Computed values

Within Boltzmann transport with scattering in proportion to the density of states (r2SCAN's bands fitted to HSE06's, with spin-orbit coupling), TiNaCsO3 [Cmcm, No. 63] is found to have a S (n-type, 10²¹ cm⁻³, 600 K, 1/τ ∝ DOS) of -71 uV/K and a thermopower at 600 K for hole doping of 10²¹ cm⁻³ in the DOS scattering model of 152 uV/K.
Within Boltzmann transport with scattering in proportion to the density of states (r2SCAN's bands fitted to HSE06's, with spin-orbit coupling), Föppl-structure dilithium peroxide is found to have a S (n-type, 10²¹ cm⁻³, 600 K, 1/τ ∝ DOS) of -47 uV/K and a thermopower at 600 K for hole doping of 10²¹ cm⁻³ in the DOS scattering model of 223 uV/K.